{"formula": "the gas-phase protolysis Ru(C2H5)Cp(CO)2 + HCl → Ru(C2H5)Cl(CO)2 + CpH", "xc": "ωB97M-V//ωB97X-D3(BJ) (ωB97X-V for some structures)", "remark": "this method missed its lab check on activation energies; part of the path wasn't followed, so the barrier may be higher; a lower saddle may exist", "enthalpy of activation at 298 K (singlet pathway, from separated reactants) [kJ/mol]": 132.6}
{"formula": "gas-phase dissociative electron attachment e⁻ + GaHEt2 → GaEt2 + H⁻", "xc": "ωB97M-V//ωB97X-D3(BJ)", "remark": "not checked against measurements", "thermodynamic energy threshold E_thr at 0 K [eV]": 2.64}
{"formula": "ferroelectric Pca2_1 HfO2(001) film sandwiched between N-terminated MoN(0001) electrodes under short-circuit conditions", "case": "8 cation planes thick, NiAs-type MoN strained to fit the film, abrupt single-domain model, polarization counted from cubic fluorite, polarity named as it started, planes counted from the interface that the polarization points away from", "xc": "r²SCAN+rVV10", "remark": "not checked against measurements; the electrode is strained by up to 5.7%; the film didn't stay uniform, so its phase and any polarization are only the starting ones; an electrode reconstructed", "plane-resolved DOS at E = EF in cation plane no. 7 [per eV per cation]": 0.0012, "plane-resolved DOS at E = EF in cation plane no. 8 [per eV per cation]": 0.020}
{"formula": "a-SiO2 with an OH site density of 4.1 sites/nm²", "case": "reaction OH* + iPrOH → OiPr* + H2O (iPrOH = isopropanol), simulation cell cross-section 1.45 nm²", "xc": "r²SCAN+rVV10", "remark": "this method missed its lab check on barriers; one patch of a glass that a learned potential made; the slab has a lower form", "transition-state energy relative to the adsorbed state [eV]": 1.44, "apparent activation energy relative to the separated reactants [eV]": 0.35}
{"formula": "elementary step cyclo[CCCH2CH2CCCH2CH2]* → cyclo[CCCH2CH2CCCH2CH]* + H* on the Ir(211) surface", "xc": "optB88-vdW//rev-vdW-DF2", "remark": "not checked against measurements", "energy change of the surface reaction, each species adsorbed on its own [eV]": -0.40}
{"formula": "pseudomorphic Os on Ag(100)", "xc": "r²SCAN+rVV10", "equi-biaxial in-plane strain referenced to volume-matched bcc (100) (positive = tensile) [%]": -4.9}
{"formula": "one added water molecule (whole or as two hydroxyls) in amorphous In-Ga oxide (In:Ga = 1:1)", "case": "at a site beside a void where it rests at charge 0 as two hydroxyls, with O bonded to Ga at 1.87 Å, In at 2.08 Å, and O bonded to Ga at 2.03 Å, In at 2.17 Å, Fermi level at the conduction band minimum, against water vapour", "xc": "HISS", "remark": "a learned potential made the glass; not checked against measurements, and a related check on crystals missed; without dispersion; one site in one model", "defect formation energy, q = 0 [eV]": -0.73}
{"formula": "anatase TiO2 with 2 Ga for Ti and 1 Mo for Ti in 16 formula units", "case": "lowest arrangement found, stress-free, space group P-4m2, the ideal anatase cell's axes a ≤ b", "xc": "PBEsol", "remark": "the same calculation in r2SCAN+rVV10 missed its lab check", "soft-mode frequency (E ∥ a) [1/cm]": 243, "soft-mode frequency ωs in the b direction [1/cm]": 243, "soft-mode wavenumber along c [1/cm]": 318, "soft-mode fraction of the ionic dielectric constant along a": 0.53, "soft-mode share of the b-axis lattice permittivity": 0.53, "Δε_soft/ε_ion along c": 0.55}
{"formula": "gas-phase reaction AlMe2Et → AlHMe2 + C2H4", "xc": "transition-state theory on r²SCAN-D4//PBE0-D3(BJ)", "remark": "not checked against measurements; the saddle lies below the separated products", "log10 of the high-pressure-limit rate constant in s⁻¹ at 200 °C": -1.0, "log10 of the high-pressure-limit rate constant in s⁻¹ at 300 °C": 1.3, "log10 of the high-pressure-limit rate constant in s⁻¹ at 400 °C": 2.9}
{"formula": "bixbyite In2O3", "case": "La_i migration, path: the lowest for long-range travel, charge +3", "xc": "PBEsol", "remark": "not checked against measurements", "migration barrier Em [eV]": 2.09, "migration volume (positive if pressure raises the barrier) [Å^3]": 10.2, "dE_m/dε for in-plane biaxial strain, (001) plane (ε > 0 in tension, min. over orientations) [meV/%]": -181, "rate of change of the diffusion barrier with equibiaxial tensile strain in the (001) plane, highest value over orientations [meV/%]": -27, "smallest signed change in migration barrier per unit tensile strain over all orientations, uniaxial stress along [110] [meV/%]": -95, "maximum strain derivative of the migration barrier over orientations, uniaxial stress along [110] (tensile strain positive) [meV/%]": 44}
{"formula": "amorphous In-Ga-Zn-O (In:Ga:Zn = 1:3:6)", "case": "Zn atom (bonded to 4 O at 1.92 to 2.00 Å), quenched structure 4, no defects", "xc": "HSE06 on r²SCAN geometries", "remark": "such values missed their lab check; a learned potential made the glass", "electric quadrupole interaction constant C_Q(⁶⁷Zn) [MHz]": 14.3}
{"formula": "amorphous In-Ga-Zn-O (In:Ga:Zn = 5:1:3)", "case": "O atom (bonded to 3 In and 1 Zn; 2.51 Å from the defect) at interstitial H (charge -1; as a hydroxyl; nearest metals In at 2.4 Å, In at 2.6 Å, In at 2.6 Å, Ga at 2.7 Å and In at 3.0 Å)", "xc": "HSE06 on r²SCAN geometries", "remark": "such values missed their lab check; a learned potential made the glass; the structure isn't a minimum in HSE06; it may ionize in a larger cell; metals trap two of the electrons, and in HSE06 such forms are almost never as stable as charge +1", "¹⁷O quadrupolar coupling constant C_Q [MHz]": 3.26}
{"formula": "aqueous species PtCl5(OH)²⁻", "case": "octahedral, S = 0", "xc": "B3LYP-D4/C-PCM with no outer waters", "highest harmonic vibrational frequency [1/cm]": 3755}
{"formula": "added Mg atom in a-Si:H (H content 10 at.%)", "case": "defect charge 0, ensemble average over cells", "xc": "PBEsol on r²SCAN geometries", "remark": "not checked against measurements; a learned potential made the glass; a saddle is unconfirmed; charge or spin leaves the guest in some cells; may be too low, as a lower state was found", "ΔE‡ for 10 Å migration from the lowest-energy site [eV]": 1.78}
{"formula": "hydroxylated m-ZrO2(-111) with 4.5 bridging OH/nm²", "case": "reaction OH* + aniline → NHPh* + H2O, A = 1.33 nm², P = 10 Pa", "xc": "transition-state theory on optB88-vdW//r²SCAN+rVV10", "remark": "r2SCAN+rVV10 missed its lab check on sticking probabilities; includes a rearrangement of the surface", "log10 of the net turnover frequency in s⁻¹ at 150 °C, neglecting competing reactions": -1.6, "log10 of the net turnover frequency in s⁻¹ at 250 °C, neglecting competing reactions": 1.8, "log10 of the net turnover frequency in s⁻¹ at 350 °C, neglecting competing reactions": 3.1, "log10 of the net turnover frequency in s⁻¹ at 450 °C, neglecting competing reactions": 3.1}
{"formula": "gaseous carbonyl fluoride (COF2)", "case": "C atom (bonded to O and 2 F), single molecule in vacuum", "xc": "r²SCAN+rVV10", "C–O bond length [angstrom]": 1.17, "C–F bond length [angstrom]": 1.32}
{"formula": "β-Si3N4(0001) terminated with 6.0 NH2 and 6.0 NH groups per nm²", "case": "reaction N-H* + Hf(NEt2)4 → N-Hf(NEt2)3* + HNEt2 (first ligand exchange), periodic surface cell, 1.50 nm²", "xc": "RPBE//r²SCAN+rVV10", "remark": "not checked against measurements", "adsorption energy prior to reaction, negative for binding [eV]": 0.78, "reaction energy ΔE, separated reactants → separated products [eV]": 0.70, "E_rxn at the most stable site found (separated products vs. separated reactants) [eV]": 1.05, "E(adsorbed products) − E(separated reactants), before desorption [eV]": 2.85}
{"formula": "InGaZnO4 quenched into the amorphous state at 3 K ps⁻¹", "case": "O atom (bonded to 2 In and 2 Ga at 1.81 to 2.29 Å), quenched structure 8, no defects", "xc": "HSE06 on r²SCAN geometries", "remark": "such values missed their lab check; a learned potential made the glass", "¹⁷O quadrupolar coupling constant C_Q [MHz]": -2.22}
{"formula": "the reaction AlHCl* → AlCl* + H* on Al-terminated θ-CuAl2(001)", "xc": "harmonic transition-state theory on rev-vdW-DF2", "remark": "this method missed its lab check on barriers", "log10 of the forward rate coefficient in s⁻¹ at 200 °C": 7.0, "log10 of the forward rate coefficient in s⁻¹ at 300 °C": 8.0, "log10 of the forward rate coefficient in s⁻¹ at 400 °C": 8.7, "base-10 logarithm of the per-site reverse rate constant in s⁻¹ at 300 °C and unit coverages": 10.3}
{"formula": "unmodified HfO2(001) in the monoclinic phase", "case": "ordered monolayer of the carboxylic acid C12H24O2 (R-COOH → RCOO* + H*, R = undecyl, H* on a surface anion), molecules packed at 3.79 per nm², 1 to a cell", "xc": "optB88-vdW on rev-vdW-DF2 geometries", "remark": "not checked against measurements; includes a rearrangement of the surface", "reaction energy per molecule relative to the uncoated surface and gas-phase molecules (negative = favorable) [eV]": -3.72}
{"formula": "4H-SiC", "sg": "P63mc", "case": "Hf on C's site, on the 2b site with 4 Si neighbours at a mean 1.88 Å", "xc": "DD-RSH-CAM", "zero-phonon line for hole capture in charge state +1 [eV]": 2.03, "E_rel (h⁺ capture at q = +1) [eV]": 0.30, "mean phonon energy Eph for capture of a hole by the +1 charge state [meV]": 78, "lower bound on the Huang–Rhys factor S for hole capture in charge state +1": 3.8, "classical barrier height Eb for nonradiative h⁺ capture at q = +1 [eV]": 2.54, "PL band maximum ħω_max for radiative capture of a VBM hole in charge state +1 [eV]": 1.73}
{"formula": "the gas-phase reaction In(SiCl3)Cl2 → InCl2 + SiCl3", "xc": "a collision-limit estimate on PBE0-D3(BJ)", "remark": "not checked against measurements", "log10(k∞,max/s⁻¹) at 200 °C": -7.1, "log10(k∞,max/s⁻¹) at 300 °C": -2.5, "log10(k∞,max/s⁻¹) at 400 °C": 0.7}
{"formula": "an N vacancy in a stack of amorphous Al2O3 between TiN(001) electrodes", "case": "4.2 Å inside the electrode from interface 1, at a site bonded to 6 Ti, 8.6×10¹³ per cm²", "xc": "r2SCAN", "remark": "one site in one model; not checked against measurements", "E_f at the electrode's EF (N2 molecule reference) [eV]": 2.93}
{"formula": "orthorhombic HfO2(100) on amorphous Al2O3", "case": "Al atom (bonded to 5 O at 1.81 to 1.97 Å; 2.3 Å into the amorphous Al2O3 from the interface) in a stack", "xc": "HSE06 ΔSCF", "remark": "atoms' shifts narrowly missed their lab check; one small model of the interface; the frozen core made Al's shifts 12% off in test molecules", "ΔEB(Al 2p) referenced to the average line position inside the a-Al2O3 layer [eV]": 0.56}